RbLi2PS4 in I-42m, no. 121 by SOGGA -> mean electron effective mass 0.58 m_e
AuAg2Na3Cl6 in C2/m, no. 12 by DFT (PBEsol) -> mean electronic relative permittivity 2.924, long-wavelength refractive index (mean over directions) 1.710
Al2GaSb3 in Pmn2_1, no. 31 by r2SCAN meta-GGA (remark: without LO-TO splitting) -> highest zone-center phonon frequency 334 cm-1
ZrBa2GeO6 in P4/mmm, no. 123 by r2SCAN meta-GGA -> mean electron effective mass 0.33 m_e
CsInBr2 in R-3m by DFT (PBEsol) -> shear modulus (Hill average) 5.89 GPa, Young's modulus (Hill average) 15.80 GPa, elastic constant C11 24.26 GPa, elastic constant C12 11.00 GPa, elastic constant C13 14.79 GPa
Co3Ru3TiTa in P4mm, no. 99 by TM -> volume 12.9 Å³/atom
Nb2Ti2CN3 in Amm2, no. 38 by DFT (PBEsol) -> phonon-limited resistivity at 300 K 46.8 μΩ cm
WPtCaO6 in P312, no. 149 by r2SCAN0+SOC -> calculated band gap 4.32 eV
Cd4S2SeTe in I-4m2, no. 119, 1.5 GPa by r2SCAN+rVV10 -> calculated band gap 0.00 eV
SnCdK2S4 in I-4, no. 82, 2 GPa by HISS+SOC -> calculated band gap 3.37 eV; vs measured: SnCdK2S4 (monoclinic) at ambient pressure: band gap 2.2 eV
Ni4AuIn3 in P4/mmm by SevenNet-l3i5 (machine-learned potential) (remark: doubtful: it relaxed to a cell whose proportions differ from the given one's by over 8%) -> formation energy -0.09 eV/atom
PdTiSi2 in Pmn2_1, no. 31 by r2SCAN meta-GGA -> density of states within about 0.2 eV of the Fermi level 0.386 states/eV per atom
Al5Rh4Ru in P4/mmm, no. 123 by r2SCAN+rVV10 -> formation energy -1.09 eV/atom
SnCdCu2SeTe3 in Cm, no. 8, uniaxial [010] strain of +3% by MACE-MPA-0 (machine-learned potential) (remark: without LO-TO splitting) -> highest zone-center phonon frequency 186 cm-1
Sn2Pb3CdS6 in Pm, no. 6 by DFT (PBEsol) -> bulk modulus 53 GPa
AlGa3BAs5 in Imm2, no. 44 by rev-vdW-DF2 -> hole mass (harmonic mean over directions) 0.087 m_e
VCr3B8 in P6/mmm by r2SCAN meta-GGA -> formation energy -0.45 eV/atom
SrBaK2I6 in R3, no. 146, biaxially strained by -1.5% in the (0001) plane, cell otherwise fixed by DFT (PBEsol) -> lowest optical phonon at the zone centre (negative if imaginary) 21.31 cm⁻¹, mean electronic relative permittivity 3.242, long-wavelength refractive index (mean over directions) 1.800, birefringence (extraordinary less ordinary index) 0.001
ordered MgSe0.5Te0.5 in R3m, no. 160 by r2SCAN0 -> calculated smallest direct gap 3.583 eV
TiMnRhGe in F-43m by DFT-LDA -> formation energy -0.63 eV/atom
MoGaO4F in P4/nmm, no. 129 by GW (G0W0 from HSE06) -> calculated smallest direct gap 6.090 eV
NbAlO4 in I4_1md, no. 109 by HSE06+BSE -> binding energy of the lowest direct exciton 0.613 eV, refractive index at 589 nm with excitons 2.276
Sc2Au2CuAg in I4/mmm by HSE06 hybrid DFT -> density of states within about 0.4 eV of the Fermi level 0.287 states/eV per atom, highest zone-centre vibration of the computed cell 246.3 cm⁻¹
ordered Hf0.75Zr0.25 in Cmmm, no. 65 by r2SCAN+rVV10 -> density of states within about 0.2 eV of the Fermi level 1.387 states/eV per atom, mean Fermi velocity 4.255 10⁵ m/s
AlZnPt2Sr in I-4m2, no. 119 by DFT (PBEsol) -> density of states within about 0.2 eV of the Fermi level 0.407 states/eV per atom, shear modulus (Hill average) 25.73 GPa, Young's modulus (Hill average) 71.22 GPa, elastic constant C11 125.0 GPa, elastic constant C12 74.48 GPa, elastic constant C13 98.16 GPa
RhPt2Sn in P4/mmm, -1.2% uniaxial strain along [110] by PET-OMat-S (machine-learned potential) -> lowest optical phonon at the zone centre (negative if imaginary) 86.16 cm⁻¹
ordered Li3Sb0.5As0.5 in P4/mmm, no. 123, 1/1 SL by r2SCAN meta-GGA -> volume 15.8 Å³/atom
NbMoN2 in Pnnm by DFT (PBEsol) -> bulk modulus 356 GPa
CdZn3Se3Te in Cm by r2SCAN+SOC -> calculated band gap 0.71 eV
Ni2P in Fm-3m, no. 225 by LDA (VWN) -> density of states within about 0.2 eV of the Fermi level 0.802 states/eV per atom, mean Fermi velocity 4.580 10⁵ m/s
SnTiZrSe6 in P3m1, no. 156, uniaxial [0001] strain of +0.5% by HSE06+D3 -> volume 25.1 Å³/atom
PdPt7 in Fm-3m, no. 225 by PET-OMat-S (machine-learned potential) (remark: without LO-TO splitting) -> highest zone-center phonon frequency 200 cm-1